Calculated properties

Mn on In's site in bixbyite In2O3 (Ia-3) (charge 0, spin 2, on the In site with 6 O at a mean 2.19 Å, about C2 symmetry, nucleus: In with 6 O at 2.14 to 2.20 Å, 3.39 Å from the atom with the most spin, mean of 2 alike) was studied in PBEsol on HSE06 geometries, where its C_Q(¹¹⁵In) equals 150 MHz and its spin density integrated over the atom's Voronoi cell equals 0.006 electrons.